Computed values

ordered In0.75Ga0.25N (No. 8), (010)-oriented surface, 7.0-Å-thick slab by PBE → conduction band minimum below the vacuum level 4.74 eV
AlInPSb (No. 160), (11-20)-oriented surface, 6.4-Å-thick slab by PBEsol → conduction band minimum below the vacuum level 4.80 eV
columbite-type O2Sn, (001)-oriented surface, 5.2-Å-thick slab by r2SCAN → conduction band minimum below the vacuum level 6.14 eV [measured: O2Sn (phase not stated): electron affinity 4.3 eV (conduction band minimum relative to vacuum)]
NbO4Y (No. 4), (100)-oriented surface, 15.3-Å-thick slab by vdW-DF-C09 → conduction band minimum below the vacuum level 4.23 eV
Cl2Sr (No. 58), (100)-oriented surface, 13.2-Å-thick slab by r2SCAN+D3(BJ)-ATM → conduction band minimum below the vacuum level 2.01 eV
alpha-Cl2Mg (No. 166), nanosheet, 2-layer by LDA → conduction band minimum below the vacuum level 2.75 eV
2H-SZn, (10-10)-oriented surface, 9.8-Å-thick slab by HSE06@PBE → conduction band minimum below the vacuum level 3.27 eV [measured: SZn (phase not stated): electron affinity 3.9 eV (300 K)]
In3GaSe4 (P21/m), sheet, 1 layer by PBEsol+D3 (remark: doubtful) → conduction band minimum below the vacuum level 4.49 eV